{"compound": "KNbO₃ with the ilmenite structure", "system": "zero applied stress", "method": "DFT (LDA)", "remark": "not checked against measurements; the ilmenite-type cell's phonons weren't tested", "E_rel (perovskite reference) [meV per formula unit]": 269.9}
{"compound": "CaZrO₃ with the ilmenite structure", "system": "zero applied stress", "method": "r2SCAN+rVV10", "remark": "not checked against measurements; the ilmenite-type cell's phonons weren't tested", "E_rel (perovskite reference) [meV per formula unit]": 125.0}
{"compound": "AgNbO₃ with the ilmenite structure", "system": "zero applied stress", "method": "r2SCAN+rVV10", "remark": "not checked against measurements; the ilmenite-type cell's phonons weren't tested", "E_rel (perovskite reference) [meV per formula unit]": 49.6}
{"compound": "defect-pyrochlore SrCeO3", "system": "stress-free", "method": "r2SCAN+rVV10", "remark": "not checked against measurements; the defect-pyrochlore cell is probably only metastable; the defect-pyrochlore cell is partly reconstructed; the defect-pyrochlore cell's phonons weren't tested", "E_rel (perovskite reference) [meV per formula unit]": 376.8}
{"compound": "ilmenite-type NdInO3", "system": "stress-free", "method": "r2SCAN+rVV10", "remark": "not checked against measurements; the ilmenite-type cell's phonons weren't tested", "E_rel (perovskite reference) [meV per formula unit]": 488.5}
{"compound": "CaSnO₃ with the ilmenite structure", "system": "zero applied stress", "method": "DFT-PBEsol", "remark": "not checked against measurements; the ilmenite-type cell's phonons weren't tested", "E_rel (perovskite reference) [meV per formula unit]": 2.0}
{"compound": "ilmenite-type CdHfO3", "system": "stress-free", "method": "DFT-PBEsol", "remark": "not checked against measurements; the ilmenite-type cell's phonons weren't tested", "E_rel (perovskite reference) [meV per formula unit]": 22.6}
{"compound": "defect pyrochlore phase of BaSnO₃", "system": "zero applied stress", "method": "r2SCAN+rVV10", "remark": "not checked against measurements; the defect-pyrochlore cell's phonons weren't tested", "E_rel (perovskite reference) [meV per formula unit]": 1475.0}
{"compound": "defect-pyrochlore KTaO3", "system": "stress-free", "method": "HSE06 on r2SCAN+rVV10 geometries", "remark": "not checked against measurements; the defect-pyrochlore cell's phonons weren't tested", "E_rel (perovskite reference) [meV per formula unit]": 109.3}
{"compound": "ilmenite-type SrZrO3", "system": "stress-free", "method": "DFT-PBEsol", "remark": "not checked against measurements; the ilmenite-type cell's phonons weren't tested", "E_rel (perovskite reference) [meV per formula unit]": 303.0}
{"compound": "4H polytype of PbSnO₃", "system": "zero applied stress", "method": "HSE06 on r2SCAN+rVV10 geometries", "remark": "not checked against measurements; the 4H hexagonal cell's phonons weren't tested", "E_rel (perovskite reference) [meV per formula unit]": 203.2}
{"compound": "4H polytype of LaScO₃", "system": "zero applied stress", "method": "DFT (LDA)", "remark": "not checked against measurements; the 4H hexagonal cell's phonons weren't tested", "E_rel (perovskite reference) [meV per formula unit]": 626.9}
{"compound": "defect pyrochlore phase of PbHfO₃", "system": "zero applied stress", "method": "HSE06 on r2SCAN+rVV10 geometries", "remark": "not checked against measurements; the defect-pyrochlore cell's phonons weren't tested", "E_rel (perovskite reference) [meV per formula unit]": 416.2}
{"compound": "4H polytype of NdAlO₃", "system": "zero applied stress", "method": "DFT (LDA)", "remark": "not checked against measurements; the 4H hexagonal cell's phonons weren't tested", "E_rel (perovskite reference) [meV per formula unit]": 518.1}
{"compound": "4H polytype of PrAlO₃", "system": "zero applied stress", "method": "HSE06 on r2SCAN+rVV10 geometries", "remark": "not checked against measurements; the 4H hexagonal cell's phonons weren't tested", "E_rel (perovskite reference) [meV per formula unit]": 445.9}
{"compound": "4H hexagonal CaGeO3", "system": "stress-free", "method": "HSE06 on r2SCAN+rVV10 geometries", "remark": "not checked against measurements; the 4H hexagonal cell's phonons weren't tested", "E_rel (perovskite reference) [meV per formula unit]": 211.4}